crystal & case & theory & remark & built-in voltage (top electron barrier minus bottom, at zero displacement field) [V] \\
\hline
a shorted capacitor of polar (Pca21) Hf0.5Zr0.5O2 (001) between Ti-ended TiN(111) electrodes & 8 cation planes thick, ordered alloy, rock-salt TiN strained to fit the film, abrupt single-domain model, polarization counted from cubic fluorite, with 1/6 O added for each outermost cation at its top interface & PBEsol on r2SCAN+rVV10 geometries & not checked against measurements; sensitive to spin; such voltages were far off in lab checks, mostly with the wrong sign & 0.13 \\